At the rVV10 level, a 2D sheet of ZrTeHI (space group R3m) (4 layers) (remark: doubtful) shows a WF of 3.10 eV. According to r2SCAN+SOC, the Bi3Au2 (0001) surface (space group P63/mmc) (20.0 Å film) has a WF of 4.14 eV. According to PBEsol, the In3CuIr2Mg3 (10-10) surface (space group P-62m) (19.8 Å film) has a WF of 4.19 eV. At the rVV10 level, a 2D sheet of Fe3GeTe2 (space group P63/mmc) (2 layers) shows a WF of 4.40 eV. According to PBEsol, the (001) surface of MgRhIn2 (space group Cmcm) (12.6 Å film) has a WF of 3.89 eV. According to optB88-vdW, the (110) surface of In2Te (space group C2/m) (12.4 Å film) has a WF of 4.33 eV. According to HSE06, the (100) surface of WRhPtNi (space group I-4m2) (5.7 Å film) has a WF of 4.86 eV. At the HISS+SOC level, the Zr2Sc2N3 (001) surface (space group C2/m) (5.4 Å film) shows a WF of 3.41 eV. At the HISS level, the Cu4Mn3Ge2 (10-10) surface (space group P-62m) (6.0 Å film) shows a WF of 4.42 eV. According to PBEsol, the Pd7Mn3 (100) surface (space group C2/m) (13.6 Å film) (remark: not the ground state) has a WF of 4.50 eV. At the r2SCAN+rVV10 level, the Ir4Cr (001) surface (space group I4/m) (7.5 Å film) shows a WF of 5.32 eV. According to PBEsol, the Mo4WNb (100) surface (space group Cmm2) (9.5 Å film) has a WF of 4.13 eV. At the HSE06 level, the (101) surface of Sr5AgZn4 (space group P4/mmm) (11.2 Å film) shows a WF of 2.95 eV. According to MGGAC, a sheet of RhTeBr (space group P3m1) (4 layers) (remark: doubtful) has a WF of 4.22 eV. According to r²SCAN, the Zn3Ni4Mn2 (001) surface (space group C2/m) (7.4 Å film) has a WF of 4.30 eV. According to HSE03, the AlTa2O6 (100) surface (space group P42/mnm) (4.6 Å film) (remark: doubtful) has a WF of 3.89 eV. At the HSE06 level, the ZrPdAs2 (100) surface (space group P4/nmm) (7.7 Å film) shows a WF of 4.68 eV. At the mBEEF level, the CuNiCoTi (110) surface (space group P4mm) (4.2 Å film) (remark: doubtful) shows a WF of 4.33 eV. At the r²SCAN level, the SnSi3C (11-20) surface (space group R3m) (7.4 Å film) shows a WF of 4.64 eV. According to TM, a 2D sheet of Cr3TiTe8 (space group R-3m) (2 layers) (remark: doubtful) has a WF of 5.16 eV. According to r2SCAN+rVV10, a 2D sheet of CoTeS (space group P3m1) (4 layers) (remark: doubtful) has a WF of 4.70 eV. According to HSE06, the V2Nb2C3 (001) surface (space group C2/m) (10.0 Å film) has a WF of 3.59 eV. At the PBEsol level, the VTi2HfO8 (010) surface (space group Immm) (9.8 Å film) shows a WF of 5.00 eV. At the r²SCAN level, the AlCoIrMg (110) surface (space group F-43m) (12.6 Å film) (remark: doubtful) shows a WF of 4.29 eV.